{"compound": "Gd5Y3O12", "space_group": "C2", "method": "r2SCAN, with HSE06's ε∞", "static permittivity": 14}
{"compound": "Ga4Se3S", "space_group": "P63mc", "method": "r2SCAN+D4", "static permittivity": 9}
{"compound": "Gd3GaO6", "space_group": "Cmc21", "method": "r2SCAN, with HSE06's ε∞", "static permittivity": 14, "lab value": "Gd0.3Ga0.1O0.6 (alloy): static permittivity = 20.8 (film, stack on GaAs including 1 nm Ga2O3 template layer, quasi-static C-V)"}
{"compound": "Cu2CoSiO5", "space_group": "C2/m", "method": "r2SCAN+U, with HSE06's ε∞", "static permittivity": 7}